Simulation summary

According to HSE06 on r2SCAN geometries, an In atom (neighbours O at 2.16, 2.23, 2.25, 2.32 and 2.34 Å; nearest metal Ga at 2.97 Å; 2.08 Å from the defect) with the most spin in its sphere at an O vacancy (charge +1; the missing O was bonded to 3 In and 1 Ga; nearest metals In at 2.1 Å, In at 2.3 Å, Ga at 2.7 Å, In at 2.8 Å and In at 3.6 Å) in a-InGaZnO4 (cooling rate 270 K/ps) (remark: not checked against measurements; a learned potential made the glass; it may ionize in a larger cell; this method's Ga and In couplings were 30 to 70% too small in two measured radicals; the isotropic part lacks core polarization; this form is never the stable one in HSE06) has an isotropic hyperfine constant A_iso of ¹¹⁵In of 5603 MHz, a principal value of A(¹¹⁵In) with the smallest magnitude of 5523 MHz, a principal value of A(¹¹⁵In) with the second-largest magnitude of 5525 MHz and a ¹¹⁵In HFCC (largest-magnitude principal component) of 5760 MHz.